Computed values

Formula & Symmetry & System & Theory & Calculated energy band gap [eV] \\
\hline
Pd3Te2 & Ibam & - & r²SCAN+SOC & 0.00 \\
Hf$_3$S$_4$Se$_2$ & No. 157 & 2D form, 3L & HSE06+D3 & 1.64 \\
Ti4MnCo5 & P4/mmm & - & PBEsol+DMFT & 0.00 \\
HfAuN & - & (010) film, about 10 Å thick (on the ordered crystal's own axes), with Cu for the outermost Au & HSE06 & 0.00 \\